Q: What does HSE06 on r2SCAN geometries give for a Ga atom (neighbours O at 1.82, 1.95, 1.96, 2.01 and 2.10 Å; nearest metal Ga at 3.00 Å; 5.12 Å from the defect) at an O vacancy (charge +1; the missing O was bonded to 3 Ga; nearest metals Ga at 1.7 Å, Ga at 2.4 Å, Zn at 3.3 Å, Zn at 3.4 Å and Ga at 3.5 Å) in amorphous oxide of Ga and Zn in the atomic ratio 2:1 (remark: not checked against measurements; a learned potential made the glass; this method's Ga and In couplings were 30 to 70% too small in two measured radicals; the isotropic part lacks core polarization; this form is never the stable one in HSE06)?
A: The ⁶⁹Ga Fermi-contact hyperfine constant is 17.7 MHz, the gallium-69 principal hyperfine value of least magnitude is 17.1 MHz, the intermediate-magnitude principal value of the ⁶⁹Ga hyperfine tensor is 17.1 MHz and the largest-magnitude principal component of the gallium-69 hyperfine interaction is 18.8 MHz.

Q: What does harmonic transition-state theory on r2SCAN+rVV10//rev-vdW-DF2 give for the reaction SiH3SiH* → SiH3* + SiH* on Si/Ti-terminated C54-TiSi2(131) (axes a < b < c) (remark: the same calculation in rev-vdW-DF2 missed its lab check on barriers)?
A: The log10 of the reverse rate constant in s⁻¹ at 300 °C, per site at unit coverages is 5.9.